DFT results

[r²SCAN+rVV10] (SiO₂)₀.₆₆₇(Y₂O₃)₀.₁₈₇(Al₂O₃)₀.₁₄₇ glass (remark: a learned potential made the glass): density = 3.415 g/cm³, Young's modulus = 96.9 GPa, mean coordination of the cations = 4.77, mean bond length = 1.917 Å, formation energy = -3.28 eV/atom
[a learned potential] Ge₁₃.₅Si₂₀S₆₆.₅ glass (at.%): density = 1.853 g/cm³, number density = 30.38 atoms/nm³, mean coordination = 2.682
[a learned potential] Si₁₈S₈₂ glass (at.%): density = 1.749 g/cm³, number density = 33.60 atoms/nm³, mean coordination = 2.365
[r²SCAN+rVV10] amorphous Zn52Ga48 oxide (remark: a learned potential made the glass): density = 5.257 g/cm³, Young's modulus = 92.8 GPa, mean coordination of the cations = 4.28, mean bond length = 1.928 Å, formation energy = -1.79 eV/atom
[r²SCAN+rVV10] amorphous Si91Al9 oxide (remark: a learned potential made the glass): density = 2.260 g/cm³, Young's modulus = 71.5 GPa, mean coordination of the cations = 4.00, mean bond length = 1.630 Å, formation energy = -2.98 eV/atom
[r²SCAN+rVV10] (SiO₂)₀.₇₅(ZrO₂)₀.₂₅ glass (remark: a learned potential made the glass): density = 2.846 g/cm³, Young's modulus = 66.8 GPa, mean coordination of the cations = 4.34, mean bond length = 1.750 Å, formation energy = -3.10 eV/atom
[r²SCAN+rVV10] Si₀.₆₁Al₀.₃₉O₀.₇₂N₀.₇₂ glass (remark: a learned potential made the glass): density = 2.906 g/cm³, Young's modulus = 174 GPa, mean coordination of the cations = 4.12, mean bond length = 1.758 Å, formation energy = -2.02 eV/atom
[r²SCAN+rVV10] amorphous Ge50In14Te36 (remark: a learned potential made the glass): density = 5.610 g/cm³, Young's modulus = 40.3 GPa, mean coordination = 3.45, mean bond length = 2.679 Å, formation energy = 0.000212 eV/atom
[r²SCAN+rVV10] amorphous Si77B14Y9 oxynitride with 47% N (remark: a learned potential made the glass): density = 2.928 g/cm³, Young's modulus = 140 GPa, mean coordination of the cations = 4.02, mean bond length = 1.745 Å, formation energy = -2.02 eV/atom
[r²SCAN+rVV10] amorphous B50Ca22Si20Al8 oxide (remark: a learned potential made the glass): density = 2.408 g/cm³, Young's modulus = 55.6 GPa, mean coordination of the cations = 4.12, mean bond length = 1.816 Å, formation energy = -2.88 eV/atom
[r2SCAN] Ni₅₀B₃₀Ta₂₀ glass (remark: a learned potential made the glass): density = 10.83 g/cm³, mean bond length = 2.442 Å, formation energy = -0.250 eV/atom
[r2SCAN] Co₄₅Fe₄₅B₁₀ glass (at.%) (remark: a learned potential made the glass): density = 8.049 g/cm³, mean coordination = 12.5, mean bond length = 2.499 Å, formation energy = 0.0414 eV/atom
[r²SCAN+rVV10] amorphous Zn50Ge30Si20 oxide (remark: a learned potential made the glass): density = 4.349 g/cm³, Young's modulus = 75.8 GPa, mean coordination of the cations = 4.23, mean bond length = 1.859 Å, formation energy = -1.96 eV/atom
[r²SCAN+rVV10] P₁₅Te₁₃Se₇₂ glass (at.%) (remark: a learned potential made the glass): density = 4.238 g/cm³, Young's modulus = 14.1 GPa, mean coordination = 2.19, mean bond length = 2.388 Å, formation energy = 0.0699 eV/atom
[r²SCAN+rVV10] Ge₂₅S₂₅Se₂₅Te₂₅ glass (remark: a learned potential made the glass): density = 4.144 g/cm³, Young's modulus = 16.5 GPa, mean coordination = 2.53, mean bond length = 2.408 Å, formation energy = -0.147 eV/atom
[r2SCAN] Co₇₄Al₅Si₇B₁₄ glass (at.%) (remark: a learned potential made the glass): density = 7.841 g/cm³, mean coordination = 12.3, mean bond length = 2.445 Å, formation energy = -0.0388 eV/atom